Calculated properties

1. an extra Sn atom in amorphous InGaZnO4, charge +4, Fermi level at mid-gap, mean over cells' lowest sites: r2SCAN meta-GGA (remark: not checked against measurements; a learned potential made the glass) E$_{sol}$ vs. bulk Sn -3.29 eV, solution energy relative to an isolated Sn atom -6.41 eV
2. amorphous indium gallium zinc oxide with an atomic ratio of In:Ga:Zn = 2:1:3, O atom (bonded to 1 In, 1 Ga and 1 Zn; 3.39 Å from the defect) at interstitial H (charge -1; as H on metal; nearest metals Zn at 1.6 Å, Zn at 1.7 Å, In at 2.9 Å, In at 3.1 Å and Zn at 3.3 Å): HSE06 on r2SCAN geometries (remark: such values missed their lab check; a learned potential made the glass; usually not the lowest form at this charge) ¹⁷O NMR quadrupolar coupling parameter C_Q 3.97 MHz